DFT results

HSE06 gives Mo_V in VYO4 [I41/amd, No. 141] (remark: further charges may be stable) a charge-state transition level (+/0) referenced to the VBM of 3.92 eV and a charge-state transition level (+/0) under the CBM of 0.65 eV.